First-principles data

1. TaZrSi2 in R-3m, (0001)-plane biaxial strain: -1%: MACE-MPA-0 (machine-learned potential) strain-induced change in total energy 1.862 meV per atom, ⟨σ∥⟩ (tension positive) -1.707 GPa
2. 4H-germanium, (0001)-plane biaxial strain: -1.2%: PBE strain-induced change in total energy 3.344 meV per atom, ⟨σ∥⟩ (tension positive) -1.824 GPa